Simulation summary

* the aqueous cleavage of the Hf-N bond of Hf(OH)3-NH2 (a cluster model of the oxidised surface of a nitride of Hf) by OH⁻, 3 further explicit waters, etchant at 1 mol/L, hydrolysis: ωB97M-V/C-PCM//B3LYP-D4 (remark: this method missed its lab check; includes the metal's uptake of water; the metal may hold too few waters) ΔG of the reactant complex vs. separated reactants (25 °C) -197.0 kJ mol⁻¹, Gibbs energy of activation Δ‡G from separated reactants (hafnium–nitrogen bond cleavage, T = 25 °C) -146.7 kJ mol⁻¹, product-complex free energy at 25 °C, referenced to the free reactants -182.4 kJ mol⁻¹
* Cu (copper) (No. 225), interstitial oxygen atom paired with a substitutional sulfur atom on the copper site, supercell: 108 sites, separation: 3.19 Å, shared host neighbors: none, Cu neighbors of O: 6: r²SCAN (remark: not checked against measurements) E_b (positive if bound) 0.249 eV
* excess chlorine atom in a-Ta36Si14N50, in one cell, at the highest saddle of the easiest endless path, with nearby atoms Si 2.12, N 2.29, Ta 2.45, Ta 2.85, Ta 3.09 Å away, without zero-point energy: RPBE on rescaled r²SCAN geometries (remark: not checked against measurements; for H in metallic glasses such barriers are mostly above the measured ones; a learned potential made the glass) permeation activation energy E_P per atom with respect to Cl2 gas 4.10 eV
* amorphous InGaZnO4 of low density (5.24 g/cm³), O atom (bonded to 1 In, 1 Ga and 1 Zn; 3.02 Å from the defect) at an O vacancy (charge +2; the missing O was bonded to 2 In and 1 Ga; nearest metals In at 2.4 Å, Ga at 2.5 Å, In at 2.6 Å, Ga at 3.2 Å and In at 3.4 Å): HSE06 on r²SCAN geometries (remark: such values missed their lab check; a learned potential made the glass) C_Q(¹⁷O) 5.58 MHz
* ferroelectric LN, chromium in an interstitial position (Cr_i): r²SCAN (remark: a lower state may be missing; the guest may have taken a host atom's site) number of unpaired electrons in the +6 charge state 0.0, number of unpaired electrons in the +5 charge state 1, number of unpaired electrons in the +4 charge state 2, number of unpaired electrons in the +3 charge state 3, μ_Cr in the PAW sphere at defect charge state q = +5 1.07 Bohr magnetons, μ_Cr in the PAW sphere at defect charge state q = +4 1.87 Bohr magnetons
* the gas-phase reaction ZnCl(OPh) → ZnCl + OPh: CCSD(T)//PBE0-D3(BJ) (remark: not checked against measurements) bond dissociation enthalpy, ΔH_298 301.9 kJ mol⁻¹
* reaction Ru(tmm)(CO)3* → Ru(CH2C(CH)CH2)(CO)3* + H* on Ru(0001) precovered with 5.0 O per nm², 1.59 nm² cell, tmm: trimethylenemethane: optB88-vdW//rev-vdW-DF2 (remark: the same calculation in rev-vdW-DF2 missed its lab check on clean surfaces' barriers) reaction barrier measured from the adsorbed reactant 0.37 eV, transition-state level on the energy profile, with the gas-phase reactant as zero -2.00 eV, change in transition-state energy from the clean surface, with both energies relative to the gas 0.73 eV
* a free-standing (111) film of 5 cation layers cut from polar orthorhombic (Pca21) Hf0.5Zr0.5O2, polar axis c, Hf and Zr in alternate planes, at +1.5% biaxial strain, with 1 × (OH⁻ added on the positive face and H⁺ added on the negative face) per 47 Å² cell: r²SCAN+rVV10 (remark: not checked against measurements) film-center polar displacement along the bulk polar direction divided by the bulk polar displacement 106 %, magnitude of the in-plane cation–anion polar displacement at the film center 0.236 angstrom, cation off-centering with respect to the anion sublattice in the middle of the film, toward the positive face 0.168 angstrom
* wurtzite AlN with Be on 12.5% of the cation sites and Ge on 12.5% of the cation sites, stress-free, one quasi-random Al36Be6Ge6N48 cell: r²SCAN+rVV10 volume/cation 20.26 Å^3, ratio of lattice constants c/a 1.607, ū (cell-averaged internal parameter) 0.3808
* wurtzite GaN (P63mc), vacancy on N's site, charge +3, no free-carrier scattering, 1e20 defects/cm³, 300 K, relaxation-time approximation: HSE06 (partly with r²SCAN force constants) + T-matrix and Boltzmann transport (remark: the same calculation in r2SCAN missed its lab check on dopants that give free carriers; the defect's scattering is probably a little low; a lower structure may have been missed; this charge state may not be the stable one) phonon frequency at 50% cumulative lattice thermal conductivity 1.8 THz, phonon mean-free-path threshold below which 50% of heat conduction occurs 830 nm
* gas-phase reaction Si(OCH3)3(CH2CH2CH3) + Si(O)(OSiH3)3 → Si(OCH2)(OCH3)2(CH2CH2CH3) + Si(OH)(OSiH3)3, second reactant: a molecular model of a non-bridging oxygen, which is an Si-O radical; surface modeled: silica: ωB97X-D3(BJ) O-H distance (new bond, second product) 0.96 angstrom, second-product Mayer bond order for the newly created O–H bond 0.93, O Hirshfeld charge (reaction site, product 2) -0.31 e
* amorphous indium gallium oxide with an atomic In:Ga ratio of 2:1, Ga atom (neighbours O at 1.82, 1.82, 1.83 and 1.95 Å; nearest metal In at 3.08 Å), defect-free quenched configuration #2: LAK ΔSCF on r²SCAN geometries (remark: not checked against measurements; a learned potential made the glass) Ga 2p core-level shift (CLS) from the mean Ga binding energy in the pristine film -0.04 eV
* amorphous HfO2/amorphous InGaZn4O7 heterostructure, O atom (bonded to 3 Hf at 1.94 to 2.21 Å; 3.2 Å from the defect's centre; 1.9 Å into the amorphous HfO2 from the interface) at an O vacancy with 2 N in place of 2 O beside it (charge +2; 0.8 Å into the amorphous InGaZn4O7 from the interface) in a stack: r²SCAN ΔSCF on HSE06 geometries (remark: atoms' shifts narrowly missed their lab check; one small model of the interface; includes a wider rearrangement of the stack; atoms move off their sites) O 1s BE shift vs. the same atom without the defect 0.85 eV
* TiSi2 (titanium disilicide) (No. 70), palladium incorporated on the titanium sublattice (Pd_Ti), a < b < c: r²SCAN (remark: not checked against measurements) defect formation energy relative to the lowest-energy Pd site at the Ti-rich limit where a native defect becomes spontaneous 1.29 eV, defect formation energy relative to the lowest-energy Pd site at the Si-rich limit where a native defect becomes spontaneous 0.00 eV, formation energy relative to the most stable Pd site, at the midpoint of the chemical potential range 0.00 eV
* the gas-phase dissociation GeMeBr → GeMe + Br: r²SCAN-D4//ωB97X-D3(BJ) (remark: not checked against measurements) bond strength (BDE, 0 K) 3.64 eV
* hydroxylated monoclinic HfO2(001), with 7.6 bridging OH per nm²: r²SCAN+rVV10 (remark: a thin slab's edges, which may be those of its other face) valence band maximum relative to vacuum -7.09 eV, conduction band edge position with respect to the vacuum level -2.26 eV
* amorphous indium zinc oxide with an atomic In:Zn ratio of 1:1, O atom (bonded to 3 In; 3.84 Å from the defect) at interstitial H (charge -1; as H on metal; nearest metals Zn at 1.7 Å, In at 1.8 Å, Zn at 2.5 Å, In at 2.8 Å and Zn at 3.3 Å): HSE06 on r²SCAN geometries (remark: such values missed their lab check; a learned potential made the glass; usually not the lowest form at this charge) C_Q(¹⁷O) 5.83 MHz
* gaseous TeH(SiH3): PBE0-D3(BJ) Te-H internuclear separation (center-ligand) 1.658 angstrom, Te-Si internuclear separation (center-ligand) 2.495 angstrom, intrinsic atomic orbital charge on the central Te -0.08 e, QTAIM atomic charge q(Te) at the central atom -0.24 e
* an O vacancy in amorphous In-Zn oxide (In:Zn = 1:3), 153-atom sample no. 4: r²SCAN (remark: a learned potential made the glass; not checked against measurements; the RPA puts such levels lower in energy) energy separation E_C − E_T for the +2/0 transition between the lowest-energy sites of the two charge states -0.49 eV
* Mg/Si co-substituted wurtzite GaN with cation-site fractions of 16.7% Mg and 16.7% Si, (0001) film, in-plane biaxial strain 0%, a single quasi-random Ga32Mg8Si8N48 configuration: r²SCAN+rVV10 volume/cation 22.23 Å^3, ratio of lattice constants c/a 1.619, ū (cell-averaged internal parameter) 0.3781, mean in-plane stress (tensile positive) 0.0 GPa
* free pair of neutral lithium and rhenium atoms, lowest state found, referenced to the free atoms: scalar-relativistic LDA (remark: not checked against measurements) interatomic potential energy U(r) at r = 0.125 Å 9386.1 eV, interatomic potential energy U(r) at r = 0.15 Å 6685.2 eV, interatomic potential energy U(r) at r = 0.2 Å 3690.6 eV, interatomic potential energy U(r) at r = 0.25 Å 2239.5 eV, interatomic potential energy U(r) at r = 0.3 Å 1461.6 eV, interatomic potential energy U(r) at r = 0.35 Å 998.8 eV
* Mg3Ir intermetallic (No. 194), r2SCAN-optimized geometry: r²SCAN + Boltzmann transport with a constant mean free path (remark: not checked against measurements) transverse orbital magnetoresistance Δρ/ρ at Bλ = 100 T nm (averaged over three axes) 1.2 %, transverse orbital magnetoresistance Δρ/ρ at Bλ = 1000 T nm (averaged over three axes) 29 %, orbital Δρ/ρ (B ∥ I, three-axis average, Bℓ = 100 T nm) 0.78 %, orbital Δρ/ρ (B ∥ I, three-axis average, Bℓ = 1000 T nm) 14 %
* the reaction CH3CH2C(O)CHCHCHCH* + O* → CH3CHC(O)CHCHCHCH* + OH* on Rh(111): RPBE//rev-vdW-DF2 (remark: not checked against measurements) energy of reaction with all species adsorbed separately 0.21 eV
* polar Pca2₁ phase of ZrO2 with 12.5 cat.% Te, fully relaxed, one Zr28Te4O64 SQS, uniform shift-across (SA) switching path through Pbcm, O passing through the cation planes: PBEsol (remark: the same calculation in r2SCAN+rVV10 missed its lab check; real films switch at far lower fields) intrinsic coercive field from the maximum slope of the switching path, forward 16.5 MV/cm, ideal coercive field from the steepest point of the switching energy profile, backward 16.9 MV/cm